Calculated properties

Q: What does MACE-MPA-0 (machine-learned potential) give for YHfIr2 (space group P4/mmm, #123)?
A: The elastic constant C44 is 45.42 GPa, the Poisson's ratio (Hill average) is 0.381, the longitudinal speed of sound in a polycrystal is 3.772 km/s, the transverse speed of sound in a polycrystal is 1.657 km/s and the elastic Debye temperature is 208.6 K.

Task: estimate the PET-OMat-S (machine-learned potential) result for ZnPbTeO6 (space group P312, #149).
Answer: elastic constant C44 64.14 GPa, Poisson's ratio (Hill average) 0.275, longitudinal speed of sound in a polycrystal 5.137 km/s, transverse speed of sound in a polycrystal 2.862 km/s and elastic Debye temperature 407.8 K